DFT results

Formula; Symmetry; Theory; Theoretical absorption threshold measured from the band-gap energy [eV]; Absorption threshold for vertical transitions at α = 10 μm⁻¹ [eV]; α at 589 nm (direct transitions only) [per μm]; Limiting efficiency of a 0.5-micrometre-thick solar cell based on the direct absorption spectrum [%]
Sr8Fe2Ru2O13; C2/m; r2SCAN+U shifted to the HSE06 gap; 0.58; 2.85; 0.00; 8.9